| compound | symmetry | case | functional | remark | result |
|---|---|---|---|---|---|
| short-circuited Pt/o-Hf₀.₅Zr₀.₅O₂/Pt heterostructure (polar Pca2_1 phase, all layers (111)-oriented) | - | 6 cation planes thick, ordered alloy, fcc Pt strained to fit the film, abrupt single-domain model, polarization counted from cubic fluorite, with 1/2 N added for each outermost cation at its top interface, polarized away from the top interface | r²SCAN+rVV10 | not checked against measurements; an electrode reconstructed | Ez in the film (+z along the out-of-plane polarization) -2.9 MV/cm |
| Cu Σ5 (001) twist GB (fcc) with Ge | - | area per solute atom of 0.64 nm² | r²SCAN | not checked against measurements | segregation energy to the free surface, referenced to a substitutional solute in bulk Cu, most favourable site on either fracture surface (negative favours segregation) -0.71 eV |
| inward diffusion of S at the Si-terminated PtSi(011) surface | - | axes b < a < c, 1.3 S atoms/nm², from its most stable site on the surface to that up to 2.37 Å deep | BEEF-vdW on rescaled rev-vdW-DF2 geometries | not checked against measurements; the saddle leads to a state with a displaced host atom | Ea (overall, without ZPE) 3.99 eV |
| amorphous indium gallium zinc oxide with an atomic ratio of In:Ga:Zn = 1:4:1 | - | O atom (bonded to 1 In and 2 Ga; 2.78 Å from the defect) at interstitial H (charge -1; as H on metal; nearest metals Ga at 1.7 Å, Zn at 1.9 Å, Zn at 2.6 Å, Ga at 3.1 Å and Ga at 3.3 Å) | LAK on r²SCAN geometries | such values missed their lab check; a learned potential made the glass; usually not the lowest form at this charge | oxygen-17 quadrupolar coupling C_Q 4.85 MHz |
| reaction Ru(Me-amd)2(CO)2* + O* → Ru(Me-amd)2(CO)* + CO2* on Ru(0001) | - | Me-amd: N,N'-dimethylacetamidinate | r²SCAN+rVV10//rev-vdW-DF2 | this method puts whole depositions too far uphill | reaction energy with each species adsorbed separately 1.20 eV |
| amorphous oxide of In and Zn in the atomic ratio 1:2 | - | nearest metal to an H on metal at an O vacancy holding one H (charge +1) | r²SCAN | such values missed their lab check; a learned potential made the glass; some sites include a lasting rearrangement of the glass | average magnitude of C_Q(⁶⁷Zn) over 18 such Zn sites 18.6 MHz; ⁶⁷Zn C_Q magnitude (min of 18 Zn sites) 7.6 MHz; largest absolute ⁶⁷Zn NQCC (C_Q) of 18 sites with Zn in that position 29.0 MHz; variability (1 SD) in the magnitude of the ⁶⁷Zn QCC (C_Q) across 18 Zn-occupied sites 6.1 MHz |
| amorphous indium gallium zinc oxide with an atomic ratio of In:Ga:Zn = 1:3:6 | - | O atom (bonded to 2 Ga and 1 Zn at 1.84 to 1.99 Å), defect-free quenched configuration #7 | LAK on r²SCAN geometries | such values missed their lab check; a learned potential made the glass | oxygen-17 quadrupolar coupling C_Q 4.82 MHz |
| monoclinic hafnium(IV) oxide | P2₁/c | Al on the Hf site adjacent to Y on the Hf site, charge -1, spin 1/2, about C1 symmetry, nucleus: Hf with 7 O at 2.03 to 2.28 Å, 3.71 Å from the atom with the most spin | HSE | this charge is never the stable one; the isotropic part lacks core polarization | isotropic hyperfine coupling constant of ¹⁷⁷Hf -4.49 MHz; dipolar ¹⁷⁷Hf hyperfine coupling constant T (A∥ = a_iso + 2T) 1.00 MHz |
| non-crystalline Ga₂O₃ | - | O atom (neighbours Ga at 1.86 Å (which has 4 O), Ga at 1.90 Å (5 O), Ga at 2.02 Å (6 O)), defect-free quenched configuration #8 | r²SCAN ΔSCF | not checked against measurements; a learned potential made the glass | O 1s chemical shift in binding energy, referenced to the average of all O sites in the defect-free film -0.01 eV |
| amorphous oxide of In and Zn in the atomic ratio 2:1 | - | O atom (neighbours Zn at 1.98 Å (which has 4 O), In at 2.10 Å (6 O), Zn at 2.11 Å (5 O), In at 2.15 Å (7 O)), defect-free quenched configuration #4 | r²SCAN | not checked against measurements; a learned potential made the glass | initial-state O 1s core-level binding energy shift relative to the O average in the defect-free film -0.26 eV |
| Zn–Te bond oxidation in Zn(OH)(H₂O)₂-TeH (ZnTe cluster model) by aqueous Br₂ | - | 3 more waters included explicitly, 1 mol dm⁻³ etchant, oxidation proceeds stepwise | LC-ωPBE-D3(BJ)/SMD//B3LYP-D4 | this method missed its lab check; a structure keeps a stray imaginary mode; includes the metal's uptake of water; the metal may hold too few waters | product-complex free energy at 25 °C, referenced to the free reactants -199.9 kJ mol⁻¹ |
| (Si, Ti)-codoped t-HfO₂ (P42/nmc) with dopants on 3.12% and 3.12% of cation sites, respectively | - | relaxed lattice parameters and positions (zero stress), one Hf₃₀SiTiO₆₄ SQS, no configurational averaging | HSE06 on r²SCAN+rVV10 geometries | the same calculation in r2SCAN+rVV10 missed its lab check; the tetragonal cell is distorted, and is tetragonal only on average | energy above the polar orthorhombic phase (Pca2_1) 10.6 meV per formula unit |
| amorphous indium gallium zinc oxide with an atomic ratio of In:Ga:Zn = 1:2:1 | - | H atom (neighbours Ga at 1.57 Å (which has 4 O); nearest O at 2.54 and 2.63 Å) at interstitial H (charge -1; as H on metal; nearest metals Ga at 1.6 Å, Ga at 2.7 Å, Ga at 2.9 Å, Zn at 3.2 Å and Zn at 3.4 Å) | HSE06 on r²SCAN geometries | such values missed their lab check, which had only other elements; a learned potential made the glass; usually not the lowest form at this charge | C_Q(²H) 0.075 MHz; electric field gradient asymmetry parameter 0.05 |
| C diffusion along the Σ7 (321)[-111] symmetric tilt grain boundary in fcc Ir | - | - | r²SCAN | this method missed its lab check | segregation energy from the energetically most favorable site in bulk iridium (negative if exothermic) -1.44 eV |
| (100) germanium with a 2×1 dimer reconstruction and every dimer atom singly F-terminated | - | etch step (*Ge)GeF3 + F2(g) → *GeF + GeF4(g) (F2 breaking the last Ge-Ge back bond; once the site has reacted with 2 F2), in-plane cell area of 1.28 nm² | r²SCAN+rVV10 | may include the relief of strain in an etched pit | length of the newly formed Ge–F bond in the product 1.76 angstrom |
| low-density amorphous SiO₂ | - | reaction Si-O + HCl → Si-Cl + H-O of one molecule with one Si-O bond, in the activated complex for reaction at Si in 4-fold O coordination, cleaving a typical 1.63 Å bond to O that links 2 Si at an angle of 127° | r²SCAN+rVV10 | the glass is a bond-switching model | distance between the attacked Si and the leaving O 2.17 angstrom; internuclear distance r between the attacked silicon and the chlorine of the attacking molecule 2.15 angstrom; r(Cl_mol···H_transferred) 2.04 angstrom; separation between the departing oxygen and the hydrogen being transferred 0.98 angstrom |
| amorphous indium gallium zinc oxide with an atomic ratio of In:Ga:Zn = 3:2:1 | - | O atom (bonded to 2 In and 2 Ga at 1.89 to 2.31 Å), defect-free quenched configuration #6 | LAK on r²SCAN geometries | such values missed their lab check; a learned potential made the glass | oxygen-17 quadrupolar coupling C_Q 2.24 MHz |
| bare NiO(100) | - | reaction Ni* + 2 HCl(g) + 2 pyridine(g) → Ni vacancy holding 2 H + NiCl2(py)2(g) (py = pyridine) at a top Ni atom (originally bonded to 5 O), 1.38 nm² cell | RPBE//r²SCAN+rVV10 | not checked against measurements; a structure isn't fully relaxed; another spin state is close in energy | overall reaction energy per removed atom -1.55 eV |
| uncovered (111) face of rhodium | - | N atom (bonded to 3 C and Al) of intact adsorbed AlH3(NMe3), θ = 1.01 nm⁻² | r²SCAN on r²SCAN+rVV10 geometries | partly dissociated, with a bond stretched by over 18%; the hole is probably overscreened in this small cell | final-state Bader charge of N, including the core-hole charge -1.22 e; adsorbate Bader electron gain in the core-hole state (overstates charge transfer) 0.51 |
| Pr-doped orthorhombic Pbcn HfO₂ with 6.25% of cation sites doped and charge-compensating O vacancies on 1.56% of O sites | - | relaxed lattice parameters and positions (zero stress), one Hf₃₀Pr₂O₆₃ SQS, no configurational averaging | HSE06 on r²SCAN+rVV10 geometries | not checked against measurements | energy above the polar orthorhombic phase (Pca2_1) 22.3 meV per formula unit |
| bare Co(0001) | - | Si atom (in ClHSi; bonded to H and Cl, and to 3 Co of the surface) of reacted SiH3Cl (split into ClH2Si (on Co) and H (on Co)), coverage 1.19 per nm² | PBEsol ΔSCF on r²SCAN+rVV10 geometries | its lab check passed, but had no case like this; other products may be lower | Si 2p3/2 core-level binding energy relative to EF (calibrated against one experimental peak) 100.35 eV |
| amorphous Ga-Zn oxide (Ga:Zn = 5:1) | - | Ga atom (bonded to 4 O; to 5 O without the defect; 2.04 Å from the defect) at an O vacancy holding two H (charge +2; as one H on metal and a hydroxyl; the missing O was bonded to 3 Ga; nearest metals Ga at 1.9 Å, Ga at 2.0 Å, Ga at 2.1 Å, Zn at 3.0 Å and Ga at 3.1 Å) | r²SCAN | not checked against measurements; a learned potential made the glass; without the cell's charged background, about 0.2 eV higher per unit of positive charge; with the core hole its sign may differ | initial-state Ga 1s core-level binding energy shift relative to the Ga average in the defect-free film 0.62 eV; initial-state contribution to the Ga 1s binding energy shift, referenced to the same atom with no defect present 0.64 eV |
| near-interface V_Si in the ZrO₂/SiO₂/Si(001) gate stack | - | in Si, 1.7 Å from interface 1 (upper Si(001) face in contact with SiO₂), site coordinated by 4 Si | TASK | one site in one model; a nearby site is lower; a lower state of another sort isn't counted; the defect moves or rebonds away from this site; includes a wider rearrangement of the stack; the same calculation in HSE06 missed its lab check | thermodynamic transition level ε(+1/0) relative to the Si valence band maximum 0.10 eV |
| TiAlN₂ | I4₁/amd | Os on the Ti site, alloy with an ordered atomic arrangement | r²SCAN | not checked against measurements | solution energy of Os relative to bulk Os and bulk Ti 5.13 eV |